Computed values

1. Ga3AlP4 (space group P-43m), S on P's site, an ordered alloy: HSE06 (remark: a further charge may be stable; this method missed its lab check) highest stable charge state 1 e, lowest stable defect charge state 0.00 e
2. AlGa7As8 (space group #216), point defect Li_i, alloy with an ordered atomic arrangement: HSE06 (remark: a lower state may be missing; this method missed its lab check) highest stable charge state 1 e, lowest stable defect charge state 0.00 e
3. As2Se3 (space group #12), point defect Sr_As, 4i Wyckoff site, 3 Se neighbours, mean distance 2.47 Å: HSE06 (remark: a charge may not be stable; a further charge may be stable; this method missed its lab check) highest stable charge state 1 e, lowest stable defect charge state -1 e
4. Al7BN8 (space group #8), point defect Mo_i, alloy with an ordered atomic arrangement: DD-RSH-CAM (remark: a lower state may be missing; a further charge may be stable; this method missed its lab check) highest stable charge state 5 e